First-principles data

otherwise clean Si0.5Ge0.5(001)-2×1, strained to the lattice of Si (−2.0%), reaction SiCl3* → SiCl2* + Cl* (decomposition of an adsorbed fragment; the group's Cl moves to a surface Si atom that is two bonds from its site, and its Si atom bonds to a surface Ge atom that is two bonds from its site) at the two atoms of one dimer (Si-SiCl3 and Si-Cl), 2.36 nm² cell by RPBE//r2SCAN+rVV10 (remark: not checked against measurements; one random arrangement of the alloy; the reference surface relaxed to a lower form) → reaction energy for forming the product at the most favorable site found -0.18 eV
V₂P (Pnma), r2SCAN cell and atomic positions, with c > a > b by LAK → average Fermi velocity 3.49 ×10⁵ m/s
NiLuGe₃ (Cmmm), structure optimized with r2SCAN, axes chosen so that b > a > c by LAK + Boltzmann transport with a constant relaxation time (remark: the same calculation in r2SCAN missed its lab check on Hall coefficients for a constant mean free path; a component's sign depends on the scattering that is assumed; so anisotropic that a polycrystal's value can lie far from the mean) → ordinary low-field Hall coefficient R_H for B ∥ a at 295 K (negative for electrons) 0.908 ×10⁻¹⁰ m³/C, ordinary low-field Hall coefficient R_H for B ∥ b at 295 K (negative for electrons) 2.63 ×10⁻¹⁰ m³/C, ordinary part of the weak-field Hall coefficient at 295 K for H//c (R_H < 0 if electron-like) 1.76 ×10⁻¹⁰ m³/C, 295 K ordinary Hall coeff. (low field, avg. over directions, − for electrons, + for holes) 1.76 ×10⁻¹⁰ m³/C
monoclinic As2Se3 (P21/c), Y on As's site, on the 4e site with 3 Se neighbours at a mean 2.42 Å, with the pure elements as reservoirs by rev-vdW-DF2 with HSE06 band edges (remark: not converged with the cell's size; not checked against measurements) → energy of defect formation with the Fermi level at the gap centre -3.52 eV, stable charge state q at midgap E_F 0.00 e
S adatom on fcc Ir(111), one per surface cell, 102 Å² surface supercell by r2SCAN → avg. Ir-S bond length, deposit–substrate 2.29 Å
reactant complex of the gas-phase oxidative addition NbCp(CO)3 + Si2H6 → Nb(SiH3)2Cp(CO)3, spin multiplicity 1 by PBE0-D3(BJ)//ωB97X-D3(BJ) (remark: not checked against measurements) → enthalpy change from the free reactants at 298 K -102.9 kJ mol⁻¹
an isolated pair of neutral Sr and Tc atoms, lowest electronic state found, relative to the separate atoms by scalar-relativistic CCSD(T) (remark: not checked against measurements) → two-body interaction energy at 0.45 Å separation 3386.4 eV, two-body interaction energy at 0.5 Å separation 2418.5 eV, two-body interaction energy at 0.6 Å separation 1338.8 eV, two-body interaction energy at 0.7 Å separation 804.6 eV, two-body interaction energy at 0.8 Å separation 500.3 eV, two-body interaction energy at 0.9 Å separation 311.6 eV
CH₃N* dissociation to CH₂N* and H* on Mo/Si-terminated t-MoSi₂(110) by r2SCAN+rVV10//rev-vdW-DF2 (remark: not checked against measurements) → ΔE_rxn (species adsorbed separately) 0.44 eV
V_O in a-In-Ga-Zn-O (In:Ga:Zn = 3:2:1), N = 174 atoms, sample 1 by r2SCAN (remark: a learned potential made the glass; not checked against measurements; the RPA puts such levels lower in energy) → depth of the thermodynamic transition level ε(+2/0) below the CBM, using the most stable site for each charge -0.21 eV
SiMe3(OEt) adsorbed on Mo(110), with half a layer of O in threefold hollows (2×1), coverage 0.89 per nm², reacted: split into SiC3H9 (on O) and C2H5O (on Mo), 1 Si-O bond opened by vdW-DF2 (remark: not checked against measurements; other products may be lower) → reactive adsorption energy E_ads vs. gas-phase adsorbate (more negative = stronger binding) -1.51 eV
reaction Ta((CH3)3CN)(CH3NCH2)(N(CH3)2)2* → Ta((CH3)3CN)(N(CH3)2)2* + CH3NCH2* on Si-terminated TaSi2(10-12) by r2SCAN+rVV10//rev-vdW-DF2 (remark: this method puts whole depositions too far uphill) → ΔE_rxn (species adsorbed separately) -1.29 eV
amorphous In-Ga oxide (In:Ga = 3:1), O atom (bonded to 2 In and 1 Ga at 1.85 to 2.25 Å), defect-free, quenched sample 3 by r2SCAN with semicore states (remark: such values missed their lab check; a learned potential made the glass; the sign means little, as η is near 1) → nuclear quadrupole coupling constant C_Q of ¹⁷O -3.27 MHz